First-principles data

Hf2Ni2Ir4B (hafnium nickel iridium boride) (space group I4/mmm); r2SCAN; magnetic moment per atom 0.00 μ_B/atom
intermetallic V2Pd3Au2 (space group P-1); r2SCAN; magnetic moment per atom 0.00 μ_B/atom
Li2Cu2NpS4 (lithium copper neptunium sulfide) (space group C2/m); r2SCAN; magnetic moment per atom 0.00 μ_B/atom
LaCrC (space group P4/nmm); r2SCAN+rVV10; magnetic moment per atom 0.00 μ_B/atom
Tl3Pu2HfS6 (thallium plutonium hafnium sulfide) (space group C2/m); r2SCAN+rVV10; magnetic moment per atom 0.92 μ_B/atom
Rb3CaMn2Br9 (rubidium calcium manganese bromide) (space group P-3m1); r2SCAN+U+rVV10; magnetic moment per atom 0.00 μ_B/atom
Li2Co3F8 (lithium cobalt fluoride) (space group C2/m); r2SCAN+U; magnetic moment per atom 0.69 μ_B/atom
K2NpI2Cl4 (space group I4/mmm); r2SCAN+U; magnetic moment per atom 0.00 μ_B/atom
intermetallic La3AlSn (space group C2/m); r2SCAN; magnetic moment per atom 0.23 μ_B/atom
Ba2YNpO6 (space group C2/m); r2SCAN+U; magnetic moment per atom 0.00 μ_B/atom
intermetallic Sc8RuGa2 (space group C2/m); r2SCAN; magnetic moment per atom 0.27 μ_B/atom
Li3MnRuO6 (lithium manganese ruthenium oxide) (space group C2); r2SCAN+U; magnetic moment per atom 0.00 μ_B/atom
K3InPu2O9 (space group P-3m1); r2SCAN; magnetic moment per atom 0.13 μ_B/atom
RbKPt2O4 (rubidium potassium platinum oxide) (space group Amm2); r2SCAN; magnetic moment per atom 0.00 μ_B/atom
intermetallic V5Fe6Sn (space group Immm); r2SCAN; magnetic moment per atom 0.49 μ_B/atom
intermetallic Mn2VGa (space group P4/mmm); r2SCAN; magnetic moment per atom 1.10 μ_B/atom; vs experimental value: Mn2VGa (L21, Fm-3m): saturation moment per atom 0.47 μB (at 4.2 or 5 K)
CdCo4O8 (cadmium cobalt oxide) (space group C2/m); r2SCAN+U; magnetic moment per atom 0.00 μ_B/atom
intermetallic YMgSn (space group Pnma); r2SCAN; magnetic moment per atom 0.19 μ_B/atom
intermetallic Pd7Pt5 (space group Cm); r2SCAN; magnetic moment per atom 0.35 μ_B/atom
intermetallic Sr5Cu (space group Cm); r2SCAN; magnetic moment per atom 0.10 μ_B/atom
Fe2VS4 (iron vanadium sulfide) (space group P-1); r2SCAN; magnetic moment per atom 0.00 μ_B/atom
Ag2CuNiO4 (silver copper nickel oxide) (space group P2/m); r2SCAN+U; magnetic moment per atom 0.12 μ_B/atom
BaNiRuO6 (barium nickel ruthenium oxide) (space group C2); r2SCAN+U; magnetic moment per atom 0.00 μ_B/atom
NiRhF6 (nickel rhodium fluoride) (space group P312); r2SCAN+U; magnetic moment per atom 0.38 μ_B/atom
intermetallic FeRh4ZnAl2 (space group P4/mmm); r2SCAN; magnetic moment per atom 0.57 μ_B/atom
Sc2Co3Cu (space group R-3m); r2SCAN; magnetic moment per atom 0.56 μ_B/atom
intermetallic Mg2Co3Ga (space group R-3m); r2SCAN; magnetic moment per atom 0.71 μ_B/atom
NiV5(PO4)6 (space group P1); r2SCAN+U; magnetic moment per atom 0.03 μ_B/atom
NiCoTeO6 (space group P42nm); r2SCAN+U; magnetic moment per atom 0.33 μ_B/atom
GdInF6 (gadolinium indium fluoride) (space group Fm-3m); r2SCAN; magnetic moment per atom 0.88 μ_B/atom
Ba2Sr2Fe4O11 (barium strontium iron oxide) (space group Cmmm); r2SCAN+U; magnetic moment per atom 0.00 μ_B/atom
EuSb2O6 (space group P-31m); r2SCAN; magnetic moment per atom 0.00 μ_B/atom